First-principles data

## lithium bismuthide (Fm-3m), on the lattice of Li3Sb
DFT (r2SCAN) results
computed band gap: 0.86 eV
expt.: unstrained Li3Bi (Fm-3m): band gap = 0.7 eV (thermal gap)